Computed values

SevenNet-0 (machine-learned potential) gives tetragonal Al2Sc2BiLa3O12 in P-4 (remark: doubtful: the cell and its end members may not have kept one structure) an E_mix (ref. La2ScAlO6 and Bi2ScAlO6, both I4/m) of 1.612 meV/atom.